Computed values

With r2SCAN, we obtain for Ag<sub>3</sub>Sn<sub>4</sub> (R-3m) a v<sub>F</sub> (rms) of 10.74 10⁵ m/s, a ħω_p,a of 7.20 eV, an ω<sub>p</sub> (E ∥ b) of 7.20 eV and a c-axis plasma frequency of 6.78 eV.